{"formula": "LiMnPd₁₄S₁₆", "sg": "Cm, monoclinic", "xc": "DFT (r2SCAN)", "magnetic moment [μB per atom]": 0.00}
{"formula": "Sc2Co3Si", "sg": "P63/mmc", "case": "(10-13) surface", "xc": "DFT (r2SCAN)", "surface energy [J/m²]": 2.00}
{"formula": "Mn₈Ge (301)", "sg": "I4/mmm, tetragonal", "case": "slab: large", "xc": "RPBE", "remark": "relaxed again to a c axis 7% shorter than its try's", "adsorption energy of H by RPBE [eV]": -0.57, "adsorption energy of N by RPBE [eV]": -1.11, "adsorption energy of H less that of N by RPBE [eV]": 0.53}
{"formula": "HfGe₂N₄", "sg": "P4₁22, tetragonal", "xc": "DFT (r2SCAN)", "formation energy [eV per atom]": -0.52}
{"formula": "Y₃GeTe₂", "sg": "Immm, orthorhombic", "xc": "r²SCAN+rVV10", "computed band gap [eV]": 0.00}
{"formula": "Pa₂GeO₆", "sg": "Cm, monoclinic", "xc": "DFT (r2SCAN)", "formation energy [eV per atom]": -3.20}
{"formula": "Sr2La2Mg2TaSbO12", "sg": "P21", "case": "(010) surface", "xc": "DFT (r2SCAN)", "surface energy [J/m²]": 1.49}
{"formula": "SrPt₄P₆", "sg": "P2₁/c, monoclinic", "xc": "DFT (r2SCAN)", "volume [Å³ per atom]": 17.6}